Simulation summary

CaFe4(AsO4)2(SO4)4 [P-1], neutral O vacancy | r2SCAN+rVV10 | change in net spin moment caused by a single vacancy 0.00 μB
lutetium hafnate [C2/m], neutral hafnium-site vacancy | r2SCAN meta-GGA | change in net spin moment caused by a single vacancy 0.00 μB
TiMn₂O₆ [P4₂/mnm], neutral oxygen-site vacancy | r2SCAN+U | change in net spin moment caused by a single vacancy 0.00 μB
InRhZr₄ [P4/mmm], neutral indium-site vacancy | r2SCAN meta-GGA | change in net spin moment caused by a single vacancy 3 μB
TiV2C2 [R-3m], neutral C vacancy | r2SCAN meta-GGA | change in net spin moment caused by a single vacancy 0.00 μB
Pt₂NiTa [I4/mmm], neutral nickel-site vacancy | r2SCAN meta-GGA | change in net spin moment caused by a single vacancy 0.00 μB
Mo₃MgTe₄ [P1̄], neutral tellurium-site vacancy | r2SCAN meta-GGA | change in net spin moment caused by a single vacancy 0.00 μB
Ir₂Th₂O₇ [Fd3̄m], neutral oxygen-site vacancy | r2SCAN meta-GGA | change in net spin moment caused by a single vacancy 0.00 μB
Ba4AgAsSe2 [P4/mmm], neutral Ag vacancy | r2SCAN+rVV10 | change in net spin moment caused by a single vacancy 0.85 μB
KBa4SiS4 [Pban], neutral S vacancy | r2SCAN meta-GGA | change in net spin moment caused by a single vacancy 0.97 μB
MnGd₂N₃ [Immm], neutral nitrogen-site vacancy | r2SCAN meta-GGA | change in net spin moment caused by a single vacancy 0.97 μB
B₁₄C₁₂N₁₃ [P3̄], neutral nitrogen-site vacancy | r2SCAN meta-GGA | change in net spin moment caused by a single vacancy 0.09 μB
Ga₂AgZr₇ [P4/mmm], neutral zirconium-site vacancy | GGA-PBEsol | change in net spin moment caused by a single vacancy 0.00 μB
PrPa2O6 [P-3m1], neutral O vacancy | r2SCAN meta-GGA (remark: 4f moments left out) | change in net spin moment caused by a single vacancy 0.23 μB
Be₆Cu₂Pd [R3̄m], neutral beryllium-site vacancy | r2SCAN+rVV10 | change in net spin moment caused by a single vacancy 0.00 μB
Sn₂Sr₃Se₅ [P1], neutral selenium-site vacancy | r2SCAN+rVV10 | change in net spin moment caused by a single vacancy 0.00 μB
In₅TlMg₂Si₂As₂P₈ [P4̄2₁m], neutral magnesium-site vacancy | r2SCAN meta-GGA | change in net spin moment caused by a single vacancy 1.01 μB
HfLu₂CaSe₆ [C2], neutral selenium-site vacancy | r2SCAN meta-GGA | change in net spin moment caused by a single vacancy 0.00 μB
Mo₂Ga₃La₃O₁₂ [Ia3̄d], neutral gallium-site vacancy | r2SCAN meta-GGA | change in net spin moment caused by a single vacancy 1 μB
BiZnAgY₅ [Fmmm], neutral bismuth-site vacancy | r2SCAN meta-GGA | change in net spin moment caused by a single vacancy 0.00 μB
BaMn3O6 [C2/m], neutral O vacancy | r2SCAN meta-GGA | change in net spin moment caused by a single vacancy 2.89 μB
SrLa3Hf2Ru2O12 [P1], neutral O vacancy | r2SCAN meta-GGA | change in net spin moment caused by a single vacancy 0.01 μB
InSc₂O [Cmcm], neutral indium-site vacancy | r2SCAN meta-GGA | change in net spin moment caused by a single vacancy 0.00 μB
D023 Pd₃Mn [I4/mmm], neutral manganese-site vacancy | r2SCAN meta-GGA | change in net spin moment caused by a single vacancy 3.9 μB